We ran LAK on r2SCAN geometries on an O atom (bonded to 1 In and 2 Ga; 3.34 Å from the defect) at an O vacancy (charge 0; the missing O was bonded to 3 Ga; nearest metals Ga at 1.5 Å, Ga at 1.6 Å, Ga at 2.6 Å, In at 3.1 Å and Ga at 3.4 Å) in amorphous oxide of In and Ga in the atomic ratio 1:2 (remark: such values missed their lab check; a learned potential made the glass) and found that its NQCC C_Q for ¹⁷O is 5.03 MHz.
We ran HSE06 on r2SCAN geometries on an O atom (neighbours In at 2.06 Å (which has 6 O), In at 2.09 Å (6 O), In at 2.12 Å (6 O); 3.69 Å from the defect) at an O vacancy holding one H (charge -1; as H on metal; the missing O was bonded to 2 In and 2 Zn; nearest metals Zn at 2.1 Å, Zn at 2.2 Å, In at 2.5 Å, In at 2.5 Å and In at 3.2 Å) in amorphous oxide of In and Zn in the atomic ratio 2:1 (remark: such values missed their lab check; a learned potential made the glass; the structure isn't a minimum in HSE06; it may ionize in a larger cell; metals trap two of the electrons, and in HSE06 such forms are almost never as stable as charge +1; includes a lasting rearrangement of the glass) and found that its NQCC C_Q for ¹⁷O is 3.69 MHz and its electric field gradient asymmetry parameter is 0.83.
When an O atom (bonded to 3 Ga at 1.85 to 1.97 Å) in amorphous oxide of Ga and Zn in the atomic ratio 5:1 (quenched sample no. 3, free of defects) is calculated with r²SCAN (remark: such values missed their lab check; a learned potential made the glass), the NQCC C_Q for ¹⁷O is 3.47 MHz and the electric field gradient asymmetry parameter is 0.53.
When an O atom (bonded to 1 In and 3 Zn; 2.54 Å from the defect) at an O vacancy holding one H (charge +1; as H on metal; the missing O was bonded to 2 In and 2 Zn; nearest metals Zn at 1.8 Å, In at 2.0 Å, In at 2.5 Å, Zn at 2.7 Å and In at 3.5 Å) in amorphous indium gallium zinc oxide with an atomic ratio of In:Ga:Zn = 2:1:3 is calculated with HSE06 on r2SCAN geometries (remark: such values missed their lab check; a learned potential made the glass), the NQCC C_Q for ¹⁷O is -1.32 MHz.
When an O atom (bonded to 2 In and 1 Ga at 1.86 to 2.06 Å) in amorphous In-Ga oxide (In:Ga = 2:1) (defect-free, quenched sample 3) is calculated with r²SCAN (remark: such values missed their lab check; a learned potential made the glass), the NQCC C_Q for ¹⁷O is 4.87 MHz and the electric field gradient asymmetry parameter is 0.15.
When an O atom (bonded to 1 In and 2 Ga; 3.56 Å from the defect) at an O vacancy holding two H (charge 0; as two H on metals; the missing O was bonded to 3 In and 1 Ga; nearest metals In at 1.9 Å, In at 2.1 Å, Ga at 2.4 Å, In at 2.5 Å and In at 3.9 Å) in amorphous oxide of In and Ga in the atomic ratio 1:1 is calculated with LAK on r2SCAN geometries (remark: such values missed their lab check; a learned potential made the glass), the NQCC C_Q for ¹⁷O is 4.56 MHz.
We ran HSE06 on r2SCAN geometries on an O atom (bonded to 4 Zn at 1.93 to 2.26 Å) in amorphous oxide of Ga and Zn in the atomic ratio 1:2 (quenched sample no. 4, free of defects) (remark: such values missed their lab check; a learned potential made the glass) and found that its NQCC C_Q for ¹⁷O is 3.92 MHz.
When an O atom (bonded to 2 In and 2 Zn; 3.01 Å from the defect) at an O vacancy holding two H (charge 0; as two H on metals; the missing O was bonded to 2 In and 2 Zn; nearest metals In at 2.1 Å, Zn at 2.2 Å, Zn at 2.4 Å, In at 2.8 Å and Zn at 3.0 Å) in amorphous oxide of In and Zn in the atomic ratio 1:2 is calculated with r²SCAN (remark: such values missed their lab check; a learned potential made the glass; includes a lasting rearrangement of the glass), the NQCC C_Q for ¹⁷O is 1.16 MHz and the electric field gradient asymmetry parameter is 0.77.
When an O atom (bonded to 4 In; 3.40 Å from the defect) at interstitial H (charge +1; as a hydroxyl; nearest metals In at 2.5 Å, In at 2.6 Å, In at 2.6 Å, In at 3.0 Å and In at 3.4 Å) in amorphous In2O3 is calculated with HSE06 on r2SCAN geometries (remark: such values missed their lab check; a learned potential made the glass), the NQCC C_Q for ¹⁷O is 5.77 MHz.
When an O atom (bonded to 3 Ga at 1.81 to 2.13 Å) in amorphous oxide of In and Ga in the atomic ratio 1:5 (quenched sample no. 5, free of defects) is calculated with r²SCAN (remark: such values missed their lab check; a learned potential made the glass), the NQCC C_Q for ¹⁷O is 2.57 MHz and the electric field gradient asymmetry parameter is 0.27.
We ran r²SCAN on an O atom (bonded to 1 Ga and 3 Zn; 3.20 Å from the defect) at an O vacancy holding one H (charge +1; as H on metal; the missing O was bonded to 2 Ga and 1 Zn; nearest metals Ga at 1.8 Å, Zn at 2.0 Å, Ga at 3.1 Å, Ga at 3.5 Å and Zn at 3.6 Å) in amorphous oxide of Ga and Zn in the atomic ratio 1:1 (remark: such values missed their lab check; a learned potential made the glass; the sign means little, as η is near 1) and found that its NQCC C_Q for ¹⁷O is 3.81 MHz and its electric field gradient asymmetry parameter is 0.94.
We ran HSE06 on r2SCAN geometries on an O atom (bonded to 2 Ga and 2 Zn; 2.94 Å from the defect) at interstitial H (charge +1; as a hydroxyl; nearest metals Zn at 2.5 Å, Zn at 2.5 Å, Ga at 2.7 Å, Zn at 2.9 Å and Zn at 3.3 Å) in amorphous oxide of Ga and Zn in the atomic ratio 1:5 (remark: such values missed their lab check; a learned potential made the glass; the sign means little, as η is near 1) and found that its NQCC C_Q for ¹⁷O is 2.77 MHz.